Calculated properties

At the r2SCAN level, MgNi5Al6 (Cmmm) shows an Im ε_inter at ħω = 0.5 eV of 72, an Im ε_inter at ħω = 0.75 eV of 27, an Im ε_inter at ħω = 1 eV of 17, an Im ε_inter at ħω = 1.25 eV of 9.4, an Im ε_inter at ħω = 1.5 eV of 8.7 and an Im ε_inter at ħω = 2 eV of 17.
According to r2SCAN, Ti4AlC2Bi (P-6m2) has an Im ε_inter at ħω = 3 eV of 14 and an Im ε_inter at ħω = 5 eV of 11.
According to r2SCAN, HfTi2NiIr2Al3 (Amm2) has an Im ε_inter at ħω = 0.5 eV of 10, an Im ε_inter at ħω = 0.75 eV of 20, an Im ε_inter at ħω = 1 eV of 38, an Im ε_inter at ħω = 1.25 eV of 50, an Im ε_inter at ħω = 1.5 eV of 40 and an Im ε_inter at ħω = 2 eV of 25.
According to r2SCAN, Sr2Pt (Fm-3m) has an Im ε_inter at ħω = 0.5 eV of 40, an Im ε_inter at ħω = 0.75 eV of 28, an Im ε_inter at ħω = 1 eV of 24, an Im ε_inter at ħω = 1.25 eV of 24, an Im ε_inter at ħω = 1.5 eV of 25 and an Im ε_inter at ħω = 2 eV of 13.
At the r2SCAN level, SrLa2In3 (P4/mmm) shows an Im ε_inter at ħω = 3 eV of 7.8 and an Im ε_inter at ħω = 5 eV of 4.2.
At the r2SCAN level, Ca3Au4Zn2In2 (P-3m1) shows an Im ε_inter at ħω = 3 eV of 9.3 and an Im ε_inter at ħω = 5 eV of 5.0.
According to r2SCAN, Hf3Mn (Immm) has an Im ε_inter at ħω = 0.5 eV of 27, an Im ε_inter at ħω = 0.75 eV of 33, an Im ε_inter at ħω = 1 eV of 32, an Im ε_inter at ħω = 1.25 eV of 29, an Im ε_inter at ħω = 1.5 eV of 23 and an Im ε_inter at ħω = 2 eV of 23.
At the r2SCAN level, SrPd2GaGe (P4/nmm) shows an Im ε_inter at ħω = 0.5 eV of 84, an Im ε_inter at ħω = 0.75 eV of 50, an Im ε_inter at ħω = 1 eV of 27, an Im ε_inter at ħω = 1.25 eV of 20, an Im ε_inter at ħω = 1.5 eV of 16 and an Im ε_inter at ħω = 2 eV of 9.3.
According to r2SCAN, Zr3NbO (Pm-3m) has an Im ε_inter at ħω = 3 eV of 13 and an Im ε_inter at ħω = 5 eV of 9.4.
According to r2SCAN, Ba3Sn2Ge4 (C2/m) has an Im ε_inter at ħω = 3 eV of 18 and an Im ε_inter at ħω = 5 eV of 7.9.
At the r2SCAN level, LaPdAgIn (R3m) shows an Im ε_inter at ħω = 0.5 eV of 58, an Im ε_inter at ħω = 0.75 eV of 36, an Im ε_inter at ħω = 1 eV of 31, an Im ε_inter at ħω = 1.25 eV of 29, an Im ε_inter at ħω = 1.5 eV of 19 and an Im ε_inter at ħω = 2 eV of 8.6.
According to r2SCAN, Li2PdPtH6 (R-3) has an Im ε_inter at ħω = 3 eV of 5.1 and an Im ε_inter at ħω = 5 eV of 3.6.